Simulation summary

## zinc-blende GaAs (F-43m), As on Ga's site next to interstitial H, charge -1, C3v symmetry
RPBE at r2SCAN's lattice results
bond length H-As (at the defect, 64-site cell, one k-point): 1.603 Å

## CuAu-I ordered InGaAs2 (P-4m2), Be on Ga's site next to interstitial H, In and Ga in alternate (001) planes (the real alloy is mostly random), charge 0, Cs symmetry
DFT (r2SCAN) results
remark: the cell may be too small
bond length H-As (at the defect, 64-site cell, one k-point): 1.529 Å
bond length Be-H (at the defect, 64-site cell, one k-point): 1.912 Å
net spin moment: 0 μB